Crystal & Symmetry & System & expt. & Method & Result \\
\hline
MnS2 & Pa-3, #205 & - & MnS2 (pyrite, Pa-3): ordered moment 5 μB (for Mn) & LAK & mean density of states in a window of roughly ±0.4 eV centred on E_F 0.293 states/eV per atom; spin polarization ratio near the Fermi energy -97.63 %; largest atomic spin magnetic moment 1.188 Bohr magnetons \\
CdMn2SnO6 & R3, #146 & fixed CoMn2SnO6 cell & - & AM05 & calculated VBM–CBM gap 0.00 eV \\